PBEsol gives orthorhombic Fe₂CoPt₂Ir₃ in #25 a magnetic moment of 1.0 μB/atom.

PBE gives cubic ordered Ba₀.₅Sr₀.₅HfO₃ in #225 a CBM effective mass of 0.48 m0.

RPBE+D3 gives hexagonal CeZn₅ in #191 (+2.4% (112̄0) biaxial strain) a calculated band gap E_g of 0.0 eV.

PBE gives trigonal TiCrN₂ in #156 (uniaxial strain ∥ [0001]: +1.5%, transverse dimensions constant) an average nearest-neighbor distance ⟨d_NN⟩ of 1.959 Å, a shortest Ti–X distance (X in the first shell) of 1.984 Å and a distance from titanium to the furthest atom in its first coordination sphere of 1.988 Å.